When a V_O + NH complex near the a-HfO₂/a-In₂O₃ interface (2.4 Å into the a-In₂O₃ from interface 1) is calculated with TASK (remark: one site in one model; a metastable level in HSE06; the glass itself may hold the carrier; the passivant doesn't stay bonded at the defect; includes a wider rearrangement of the stack; the same calculation in HSE06 missed its lab check), the defect level (+4/+3) above EV of a-In₂O₃ is 0.67 eV.